Calculated properties

AlF5Fe (Immm)
functional: r²SCAN+U
density: 3.57 g/cm³

NaFe(SO4)F (C2/c)
functional: r²SCAN+U
density: 3.36 g/cm³

ordered MgIn0.8Al0.2 (P4/mmm)
functional: DFT (r2SCAN)
density: 4.58 g/cm³

Ga2GeSrZn (Imm2)
functional: DFT (r2SCAN)
density: 5.87 g/cm³

Ba3AgPdO6 (R-3c)
functional: DFT (r2SCAN)
density: 6.81 g/cm³

Ag4CuGa7 (P-3m1)
functional: DFT (r2SCAN)
remark: elastically unstable
density: 8.23 g/cm³

Al2IrPd2 (Cmmm)
functional: DFT (r2SCAN)
remark: elastically unstable
density: 10.6 g/cm³

BaPdPtIn2 (P4/nmm)
functional: DFT (r2SCAN)
density: 9.03 g/cm³

IrNi3Sc2Sn4 (P-4m2)
functional: DFT (r2SCAN)
density: 8.29 g/cm³

Se2W (P-6m2)
functional: r²SCAN+rVV10
remark: elastically unstable
density: 8.39 g/cm³
measured: Se2W (P63/mmc): density = 9.32 g/cm³

NiPdSnTi (F-43m)
functional: DFT (r2SCAN)
density: 8.98 g/cm³

Ba2Cu3O8Pb2Y (P2221)
functional: DFT (r2SCAN)
density: 7.46 g/cm³